BLYP gives AgPt2CoAl4 (Cmmm) a density of states within about 0.2 eV of the Fermi level of 0.358 states/eV per atom.